Simulation summary

r2SCAN+rVV10 gives CHAgO2 (Pccn, No. 56) a field gradient Vzz (C) of 4.12 ×10²¹ V/m² and a field gradient's asymmetry (C) of 0.50. DFT-r2SCAN gives TlAsClF3 (P-1, No. 2) a field gradient Vzz (Cl) of -1.73 ×10²¹ V/m², a field gradient's asymmetry (Cl) of 0.52, a quadrupole coupling size (Cl) of 3.42 MHz and a highest NQR line (Cl) of 1.79 MHz. DFT-r2SCAN predicts that Mg6Ga12Sn (R-3, No. 148) has a field gradient Vzz (Mg) of -0.47 ×10²¹ V/m², a field gradient's asymmetry (Mg) of 0.96, a quadrupole coupling size (Mg) of 2.24 MHz, a highest NQR line (Mg) of 0.597 MHz, a field gradient Vzz (Sn) of -2.72 ×10²¹ V/m² and a field gradient's asymmetry (Sn) of 0.00. r2SCAN+rVV10 gives Sr3CaH4Br4 (P4mm, No. 99) a field gradient Vzz (Ca) of 1.13 ×10²¹ V/m², a field gradient's asymmetry (Ca) of 0.00, a quadrupole coupling size (Ca) of 1.11 MHz and a highest NQR line (Ca) of 0.238 MHz. DFT-r2SCAN predicts that Sc4Rh (I4/m) has a field gradient Vzz (Sc) of 1.81 ×10²¹ V/m², a field gradient's asymmetry (Sc) of 0.39, a quadrupole coupling size (Sc) of 9.63 MHz, a highest NQR line (Sc) of 2.03 MHz, a field gradient Vzz (Rh) of 2.02 ×10²¹ V/m² and a field gradient's asymmetry (Rh) of 0.00. r2SCAN+U+rVV10 predicts that Pb2WF8 (P-1) has a field gradient Vzz (Pb) of -21.2 ×10²¹ V/m², a field gradient's asymmetry (Pb) of 0.73, a field gradient Vzz (W) of -20.8 ×10²¹ V/m² and a field gradient's asymmetry (W) of 0.30. DFT-r2SCAN predicts that manganese tetraboride (Pnnm, No. 58) has a field gradient Vzz (Mn) of -3.43 ×10²¹ V/m², a field gradient's asymmetry (Mn) of 0.11, a quadrupole coupling size (Mn) of 27.4 MHz and a highest NQR line (Mn) of 8.19 MHz. DFT-r2SCAN predicts that Fe3Co (R-3m, No. 166) has a field gradient Vzz (Fe) of 2.09 ×10²¹ V/m², a field gradient's asymmetry (Fe) of 0.79, a field gradient Vzz (Co) of 2.44 ×10²¹ V/m², a field gradient's asymmetry (Co) of 0.00, a quadrupole coupling size (Co) of 24.8 MHz and a highest NQR line (Co) of 5.31 MHz.